Simulation summary

At the PET-OMat-S (machine-learned potential) level, LiAuCl₂ (P4/mmm) shows a volume of 18.9 Å³ per atom.
According to rSCAN, VRuSi (F-43m) has a volume of 15.3 Å³ per atom.
According to BLYP, FeMn₂SnO₆ (R3) (remark: not the ground state) has an average DOS within approximately ±0.2 eV of the Fermi level of 0.723 states/eV per atom, a DOS spin polarization near E_F of -65.47 % and a maximum site-projected spin moment of 4.409 μB.
At the PBE+U level, Sr3GdMn4O12 (Pm) shows a length of lattice vector a of 5.466 Å, a cell parameter along the b axis of 7.807 Å, a c-axis lattice parameter of 5.474 Å and a β (conventional cell) of 90.30 degrees.